DFT results

At the r2SCAN+rVV10, from the Fermi surface level, Pt2Mo-type MoNi2 shows a mean intraband plasma frequency of 5.45 eV.
At the r2SCAN, from the Fermi surface level, orthorhombic zirconium titanium nitride ZrTi2N in Cmmm shows a mean intraband plasma frequency of 3.55 eV.
At the r2SCAN, from the Fermi surface level, monoclinic intermetallic Zr2NiGa3 in Cm shows a mean intraband plasma frequency of 3.29 eV.
According to r2SCAN, from the Fermi surface, SrCuGe in P-6m2 has a mean intraband plasma frequency of 4.73 eV.
According to r2SCAN, from the Fermi surface, hexagonal intermetallic ZrNi3Ga2 in P63/mmc has a mean intraband plasma frequency of 3.58 eV.
According to r2SCAN, from the Fermi surface, cubic intermetallic Ti6IrGa in Pm-3 has a mean intraband plasma frequency of 2.55 eV.
According to r2SCAN+rVV10, from the Fermi surface, tetragonal potassium barium zinc arsenide KBaZn4As4 in P4/mmm has a mean intraband plasma frequency of 2.63 eV.
According to r2SCAN+rVV10, from the Fermi surface, Sc3S2 in R-3m has a mean intraband plasma frequency of 2.63 eV.